First-principles data

[rev-vdW-DF2] the reaction Al(N(CH3)2)2* + IrCl(CO)3* → Al(N(CH3)2)2Cl* + Ir(CO)3* on Al/Ir-terminated IrAl(110) (remark: this method missed its lab check; a lower path, on which other bonds change too, may exist; only an estimate, as no saddle converged): ΔE‡ from the separately adsorbed reactants = 0.50 eV